Formula; Symmetry; Case; Functional; Remark; Result
gaseous AlCl3(NCMe); -; name: (acetonitrile)trichloroaluminium; ωB97M-V without VV10//ωB97X-D3(BJ); -; net dipole moment 9.93 D
gaseous Ir(PH3)⁺; -; triplet, cation of: (phosphine)iridium; B2GP-PLYP-D3(BJ)//ωB97X-D3(BJ); the singlet is spin-contaminated, so the true gap is probably about twice this; singlet energy relative to the triplet (without ZPE) 0.26 eV
amorphous InGaZnO_x (In/Ga/Zn molar ratio 3/1/1); -; In atom (bonded to 6 O at 2.02 to 2.47 Å), pristine, quenched model 1; HSE06 on r2SCAN geometries; "such values missed their lab check, which had only other elements; a learned potential made the glass"; ¹¹⁵In quadrupolar coupling constant C_Q -432 MHz
ZnInGaO4; R3m; Ta on Zn's site, ordered model, charge +3, no free-carrier scattering, 1e20 defects/cm³; r2SCAN + T-matrix and Boltzmann transport; "this method missed its lab check on dopants that give free carriers; the real, disordered material conducts heat much less well"; "mean phonon-defect scattering rate τ⁻¹ at 0.5 THz from the mass perturbation VM alone 0.017 ns⁻¹; mean phonon-defect scattering rate τ⁻¹ at 1 THz from the mass perturbation VM alone 0.36 ns⁻¹; mean phonon-defect scattering rate τ⁻¹ at 1.5 THz from the mass perturbation VM alone 3.1 ns⁻¹; mean phonon-defect scattering rate τ⁻¹ at 2 THz from the mass perturbation VM alone 38 ns⁻¹; mean phonon-defect scattering rate τ⁻¹ at 3 THz from the mass perturbation VM alone 44 ns⁻¹; mean phonon-defect scattering rate τ⁻¹ at 4 THz from the mass perturbation VM alone 43 ns⁻¹"
clean Cu(111); -; ordered monolayer of the phosphonic acid C6H7O3P (R-PO(OH)2 → RPO3H* + ½ H2, R = phenyl), Γ = 5.21 molecules nm⁻², 2/cell; optB88-vdW on rev-vdW-DF2 geometries; "not checked against measurements; noisy by about 0.05 eV"; substrate workfunction (WF) before SAM deposition 5.08 eV
diamond cubic Si; Fd-3m; In on Si's site next to a vacancy of Si, net spin 0 μB at charge +1 and 1 μB at charge 0; DD-r2SCAN; "it has rearranged away from the named sites; such values missed their lab check"; "energy released on relaxing charge state +1 from the equilibrium geometry of charge state 0 to its own 0.03 eV; Huang–Rhys factor for lattice relaxation after the charge-state change 0 → +1, evaluated in charge state +1 1.4; effective phonon frequency ħΩ for charge state +1 in the +1/0 configuration coordinate diagram 25 meV; energy released on relaxing charge state 0 from the equilibrium geometry of charge state +1 to its own 0.03 eV; Huang–Rhys factor for lattice relaxation after the charge-state change +1 → 0, evaluated in charge state 0 1.3; effective phonon frequency ħΩ for charge state 0 in the +1/0 configuration coordinate diagram 25 meV"
bare Mo(110); -; "reaction InMe3 → InMe2* + Me* (InMe3 = trimethylindium) at a full inhibitor layer of (dimethylamino)trimethylsilane (bound by SiMe3(NMe2) → SiC5H14N* + ½ H2; 2.0 per nm²), 1.54 nm² cell"; rev-vdW-DF2//r2SCAN+rVV10; "not checked against measurements; other bonds change too; the inhibitors move aside, over an unknown barrier"; reaction energy to the adsorbed products, relative to the separated reactants -1.80 eV
a-SiO2 with an OH site density of 4.1 sites/nm²; -; "MoO2Cl2 adsorbed on a full inhibitor layer of pinacolborane (bound by HBpin + H* → BC6H12O2* + H2; 2.8 per nm²), 1.45 nm² periodic slab, gas held at 10 Pa"; transition-state theory on ωB97M-V//r2SCAN+rVV10; "not checked against measurements; one patch of a glass that a learned potential made; the reference layer relaxed to a lower form; the slab has a lower form; with estimated vibrations"; log10 θeq of the intact molecule at 400 °C, neglecting reactions -9.5
zinc oxide (ZnO); #186; oxygen vacancy at the (11-20) prismatic stacking fault, 1/2[1-101] shift, net charge 0 in units of the elementary charge; r²SCAN; -; ΔV_rel at a site remote from the fault plane -10.2 Å3
one Bi atom on free-standing monolayer 1H-MoS2 with one Mo vacancy; -; -; r2SCAN+rVV10; this method missed its lab check; "binding energy at the global-minimum site with respect to the free atom, positive if bound 3.65 eV; energy at the top of the pass-through barrier, relative to the atom far from the sheet -1.78 eV; energy relative to bulk Bi at its deepest site -1.10 eV; transition-state energy for passing through the sheet, relative to bulk Bi 0.76 eV; energy relative to an adatom on the pristine sheet at its deepest site -3.32 eV; energy relative to an adatom on the pristine sheet at the transition state for passing through -1.46 eV"
the reaction WCp2* → W(cyclo[CCHCHCHCH])(Cp)* + H* on W(110); -; -; harmonic transition-state theory on RPBE//rev-vdW-DF2; -; "log10(k1/s⁻¹), forward step, T = 200 °C 9.7; log10(k1/s⁻¹), forward step, T = 300 °C 10.3; log10(k1/s⁻¹), forward step, T = 400 °C 10.7; log10 of the reverse reaction rate per site in s⁻¹ at unit coverages and 300 °C 2.1"
dissociation of adsorbed cyclo[CH(O)CHCHCHCHCH] into adsorbed C6H6 and O on the Ru(10-15) surface; -; -; RPBE//rev-vdW-DF2; -; forward barrier Ea,fwd, referenced to the adsorbed reactant 0.48 eV
dissociative electron capture by gaseous SiHClBrI to give SiClBrI⁻ and atomic hydrogen; -; -; ωB97M-V//ωB97X-D3(BJ); not checked against measurements; thermodynamic energy threshold E_thr at 0 K 0.51 eV
Ca-Hf co-doped wurtzite AlN with 8.33% Ca and 8.33% Hf on the cation sites; -; (0001) film, -3% biaxial strain, one Al40Ca4Hf4N48 SQS; r2SCAN+rVV10; -; "(Z*11 + Z*22)/2 of Al, mean, with axis 3 along c 2.56 e; average cc component of the Born effective charge tensor of Al 2.69 e; (Z*11 + Z*22)/2 of Ca, mean, with axis 3 along c 2.22 e; average cc component of the Born effective charge tensor of Ca 2.33 e; (Z*11 + Z*22)/2 of Hf, mean, with axis 3 along c 3.63 e; average cc component of the Born effective charge tensor of Hf 3.95 e"
the reaction Al(iPr-amd)(CH3)2* → Al(iPr-amd)(CH3)* + CH3* on Al/Ni-terminated NiAl(110); -; iPr-amd: N,N'-diisopropylacetamidinate; harmonic transition-state theory on optB88-vdW//rev-vdW-DF2; the same calculation in rev-vdW-DF2 missed its lab check on barriers; "log10(k1/s⁻¹), forward step, T = 200 °C 8.3; log10(k1/s⁻¹), forward step, T = 300 °C 8.6; log10(k1/s⁻¹), forward step, T = 400 °C 8.8; log10 of the reverse reaction rate per site in s⁻¹ at unit coverages and 300 °C 9.0; log10 of the reaction probability per gas-surface collision at 300 °C -1.2"
cleavage of the Si–Br bond in SiH3-Br by aqueous HF; -; 3 added explicit waters, c(etchant) = 1 mol/L, along the associative path; DLPNO-CCSD(T)/CBS//B3LYP-D4 plus ωB97M-V/SMD solvation; this method missed its lab check; "Δ‡G at 25 °C (greatest increase from the reactants or any preceding local minimum) 32.7 kJ mol⁻¹; per-bond log10 TST rate (rate in s⁻¹) for 1 M etchant at T = 25 °C 7.1"
dissociation of adsorbed SiICH2CHCH2 into adsorbed SiCH2CHCH2 and I on the Co/Si-terminated CoSi(100) surface; -; -; r2SCAN+rVV10//rev-vdW-DF2; "the same calculation in rev-vdW-DF2 missed its lab check; the slab's lower magnetic state isn't used"; forward barrier Ea,fwd, referenced to the adsorbed reactant 0.37 eV
clean (110) surface of InP; -; reaction As2(g) → As2* (adsorption of a growth species), 1.47 nm² simulation cell; ωB97M-V//r2SCAN+rVV10; not checked against measurements; E_ads (negative for exothermic adsorption) -1.03 eV
a-HfO2/a-Al2O3 stack; -; "O atom (bonded to 3 Hf at 2.03 to 2.24 Å; 1.8 Å from the defect's centre; 2.5 Å into the amorphous HfO2 from the interface) at an O vacancy (charge +1; spin moment 1 μB; 4.1 Å into the amorphous HfO2 from the interface) in a stack"; PBEsol ΔSCF on HSE06 geometries; "atoms' shifts narrowly missed their lab check; one small model of the interface; includes a wider rearrangement of the stack"; "O 1s core-level shift in the initial-state approximation, with respect to the same atom in the absence of the defect 0.39 eV; O 1s chemical shift due to final-state effects, relative to the same atom in the defect-free system -0.06 eV"
clean Pd(111); -; etch step SF6(g) → F (on 1 Pd) + F (on 3 Pd) + SF4 (on 1 Pd), where the SF4 is held only through its F, with no bond from its S to the surface (SF6 breaking its S-F bond), in-plane supercell area: 1.05 nm2; r2SCAN+rVV10; "not checked against measurements; r2SCAN+rVV10's magnetism here may be an artefact"; "adsorption energy before reaction (negative if bound) -0.33 eV; reaction energy with the separated reactants as the zero of energy -0.86 eV"
one Pt atom on suspended single-layer 1H-MoS2 with one O substituting for S on the upper side; -; -; r2SCAN+rVV10; not checked against measurements; "energy barrier for penetration through the sheet from above, measured from the landing site 4.67 eV; Ea for penetration of the sheet from below, from the landing site 4.91 eV"
O vacancy in a stack of orthorhombic Hf0.5Zr0.5O2 between TiN(111) electrodes; -; host: orthorhombic Hf0.5Zr0.5O2, site coordination: 2 Hf + 1 Zr, distance from electrode surface plane: 4.4 Å at interface 1, density: 6.3×10¹³ cm⁻²; HSE; "one site in one model; includes a false magnetism of the electrode; far spins add noise; not checked against measurements"; "E_form (EF = electrode Fermi level, μ referenced to molecular O2) 5.89 eV; scavenging energy for moving this site's O to an interstitial site inside the electrode (negative = favourable) 7.17 eV; O scavenging energy, site to pre-existing electrode N vacancy (negative if favorable) 1.51 eV; O transfer energy from this site to the nearer interface (negative = favourable) 0.42 eV"
hydroxylated bixbyite In2O3(111) surface with 3.4 bridging OH groups per nm²; -; "surface In atom (bonded to 5 O; 1.5 Å below the adsorbate-free surface's top heavy atom) beside the adsorbed product of the step O-H* + HfCl4 → O-HfCl3* + HCl, coverage = 0.56/nm2"; PBEsol ΔSCF on r2SCAN+rVV10 geometries; "its lab check passed, but had no case like this; its calibration, in a metal, may not carry over; the product may have lower forms"; binding energy Eb of the indium 3d5/2 level with respect to the vacuum level of the surface without adsorbates (calibrated to one measured line) 448.67 eV
a-Al2O3 with an OH site density of 7.2 sites/nm²; -; "reaction Mo(CO)6 → Mo(CO)5* + CO at a full inhibitor layer of butyltrihydroxysilane (bound by Si(nBu)(OH)3 + OH* → SiC4H11O3* + H2O; 3.6 per nm²), less one molecule per cell,, 1.11 nm² periodic slab model"; ωB97M-V//r2SCAN+rVV10; "not checked against measurements; one patch of a glass that a learned potential made; the slab has a lower form"; "TS energy relative to separated reactants 1.54 eV; activation energy Ea referenced to the adsorbed state 2.35 eV; reaction energy to the adsorbed products, relative to the separated reactants 1.49 eV; ΔEr for non-interacting reactants going to non-interacting products 0.84 eV"
beta-gallium oxide; #12; In_Ga center, octahedral Ga site, neutral charge state, defect concentration 1 × 10²⁰ cm⁻³, directionally averaged; r2SCAN + T-matrix and Boltzmann transport; this method missed its lab check; "lattice thermal conductivity at 300 K with a boundary scattering length of 20 nm 5.74 W m⁻¹ K⁻¹; lattice thermal conductivity at 300 K with a boundary scattering length of 100 nm 9.21 W m⁻¹ K⁻¹; lattice thermal conductivity at 300 K with a boundary scattering length of 1000 nm 13.9 W m⁻¹ K⁻¹"
Al(CH3CH(CH2)CH3)2Cl adsorbate on the (110) face of RhAl terminated by aluminum and rhodium; -; -; detailed balance with unit sticking on rev-vdW-DF2; "this method missed its lab check on binding energies; an adsorbate has partly split"; "log10 of the desorption rate constant in s⁻¹ at 200 °C -3.8; log10 of the desorption rate constant in s⁻¹ at 300 °C 0.1; log10 of the desorption rate constant in s⁻¹ at 400 °C 2.9"
alpha-cobalt; -; Pd_Co center; RPBE; this method missed its lab check; "algebraically smallest eigenvalue of Pij, the elastic dipole tensor (positive if the crystal expands) 6.1 eV; P2, elastic dipole tensor eigenvalue with P1 ≤ P2 ≤ P3 (positive for expansion) 6.9 eV; largest eigenvalue of the defect force-dipole tensor (positive when the defect expands the lattice) 6.9 eV"
(001)-oriented ferroelectric BaTiO3 film (P4mm) sandwiched between short-circuited TiC(001) electrodes; -; 17 cation planes thick, ending in TiO2, rock-salt TiC strained to fit the film, abrupt single-domain model; r2SCAN+rVV10; "not checked against measurements; the electrode is strained by up to 8.2%"; out-of-plane strain at the film centre with respect to bulk constrained to the same in-plane lattice -1.0 %
gallium nitride (GaN); -; Au_Ga center, total spin moment of 3 μB in the +1 charge state and 2 μB in the 0 charge state; DD-r2SCAN; such values missed their lab check; "energy released on relaxing charge state +1 from the equilibrium geometry of charge state 0 to its own 0.47 eV; Huang–Rhys factor for lattice relaxation after the charge-state change 0 → +1, evaluated in charge state +1 19; effective phonon frequency ħΩ for charge state +1 in the +1/0 configuration coordinate diagram 18 meV; energy released on relaxing charge state 0 from the equilibrium geometry of charge state +1 to its own 0.43 eV; Huang–Rhys factor for lattice relaxation after the charge-state change +1 → 0, evaluated in charge state 0 17; effective phonon frequency ħΩ for charge state 0 in the +1/0 configuration coordinate diagram 18 meV"
amorphous SiOCN with 11% H (modelled as Si40O40N18C10H14); -; one CO2 molecule, at one cell's lowest site, centred 2.93 Å from the nearest atom of the undisturbed glass, closest contact O to H 2.40 Å; PBE0-D3(BJ) on r2SCAN+rVV10 geometries; "not checked against measurements; the glass is a bond-switching model; for the intact gas, which may also react with the glass"; ΔE_sol (free gas → dissolved state, negative if exothermic) -0.52 eV
Ge(111) with one H on every top Ge atom after H→I exchange of 7.2 per nm²; -; reaction H(surface) + HI(g) → I(surface) + H2(g), in-plane supercell area: 1.25 nm2; (RPA+rSE)@PBEsol//r2SCAN+rVV10; r2SCAN+rVV10 missed its lab check on metals; mean differential reaction energy over the range from zero to this coverage -0.93 eV
NH2/NH-terminated β-Si3N4(0001) with 6.0 NH2 nm⁻² and 6.0 NH nm⁻²; -; "N atom (in C7H13HfN2; bonded to 2 H and Hf; donating an H bond to N) of the adsorbed product of the step N-Hf(C5H5)(NMe2)2* + NH3 → N-Hf(C5H5)(NH2)(NMe2)* + HNMe2 (earlier: HfCp(NMe2)3 binds at N-H and loses NMe2 as HNMe2), coverage = 0.67/nm2"; r2SCAN+rVV10; the product may have lower forms; "N-H bond length (min) 1.01 Å; N-H bond length (max) 1.02 Å; N–Hf bond length 2.02 Å; H-bond distance between its own H and the accepting N atom 2.08 Å; height z (z = 0 at the top heavy atom of the adsorbate-free surface) 2.1 Å"